DFT results

* Cs10Rb2TiPb5Sn3S4 (P1): r²SCAN+rVV10 formation energy -0.79 eV per atom
* SnMoN2 (Ima2): r²SCAN+rVV10 formation energy -0.35 eV per atom
* LiFe2Ga4 (P4/mmm): r2SCAN formation energy -0.17 eV per atom
* Mn4O5(OH)3 (Pm): r²SCAN+U formation energy -1.70 eV per atom